[rev-vdW-DF2] 2H-MoTe2 [P63/mmc], -1% biaxial strain in the (0001) plane: E_strain = 2.790 meV atom⁻¹, mean in-plane normal stress in the tension-positive convention = -1.559 GPa
[GGA-PBEsol] tetragonal Hf5Cd [No. 123], +2% [100] uniaxial strain: density of electronic states g(E) within roughly 0.2 eV on either side of the Fermi level = 1.190 states/eV per atom, E_strain = 2.911 meV atom⁻¹, longitudinal stress in uniaxial tension (+) or compression (−) = 2.043 GPa
[HSE] orthorhombic Mo2RhCo [No. 47], +3.6% [001] uniaxial strain (remark: without LO-TO splitting): ω_max(Γ) = 234 cm⁻¹
[DFT-LDA] orthorhombic Sr2CuO3 [No. 71]: density of electronic states g(E) within roughly 0.2 eV on either side of the Fermi level = 0.119 states/eV per atom
[TASK] B6Sb5P [P31m]: calculated direct band gap = 1.567 eV
[rev-vdW-DF2] tetragonal ordered Ba0.5Ca0.5NiSi [No. 99]: atomic volume = 22 Å^3/atom
[r2SCAN+rVV10] rhombohedral BaRh2As [No. 166], in the unit cell of BaRh2Sb: density of electronic states g(E) within roughly 0.2 eV on either side of the Fermi level = 0.375 states/eV per atom, average band velocity magnitude at E_F = 4.239 10⁵ m/s
[HSE] tetragonal AcCuOTe [No. 129], under biaxial strain of -1% in the (001) plane: calculated direct band gap = 2.230 eV